Calculated properties

* orthorhombic BaTe2O6 in Cmcm, gap: G0W0: derived from HSE06, and from the Bethe-Salpeter equation (on r2SCAN's bands, from G0W0's gap), with any spin-orbit correction photon energy of the first bright exciton, with its try's spin-orbit shift 4.02 eV
* triclinic CaGe2O5: derived from HSE06, and from the Bethe-Salpeter equation (on r2SCAN's bands, from G0W0's gap), with any spin-orbit correction photon energy of the first bright exciton, with its try's spin-orbit shift 5.54 eV
* triclinic C2H6B2F2 in P-1, gap: G0W0: derived from HSE06, and from the Bethe-Salpeter equation (on r2SCAN's bands, from G0W0's gap), with any spin-orbit correction photon energy of the first bright exciton, with its try's spin-orbit shift 7.29 eV
* triclinic Dy4Mg2ZrGeO12 in P-1, gap: G0W0: derived from HSE06, and from the Bethe-Salpeter equation (on r2SCAN's bands, from G0W0's gap), with any spin-orbit correction photon energy of the first bright exciton, with its try's spin-orbit shift 6.03 eV
* monoclinic Dy2ScAlO6 in P21/c, gap: G0W0: derived from HSE06, and from the Bethe-Salpeter equation (on r2SCAN's bands, from G0W0's gap), with any spin-orbit correction photon energy of the first bright exciton, with its try's spin-orbit shift 6.63 eV
* orthorhombic molybdenum trioxide (MoO3) in Amm2, gap: G0W0: derived from HSE06, and from the Bethe-Salpeter equation (on r2SCAN's bands, from G0W0's gap), with any spin-orbit correction photon energy of the first bright exciton, with its try's spin-orbit shift 3.53 eV